First-principles data

- α-cristobalite SiO2(101) with 4.9 single silanols per nm², band of the umbrella of CH3 bonded to two Al (one mode per cell) at the reacting site after the step O-SiMe3* + Al2Me6 → O-Al2Me5* + SiMe4 (earlier: SiMe3(NMe2) binds at O-H and loses NMe2 as HNMe2), 1.6 nm² cell: r²SCAN+rVV10 (remark: not checked against measurements; the product may have lower forms) IR band intensity per simulation cell (electric field along the surface normal) 8.6 km/mol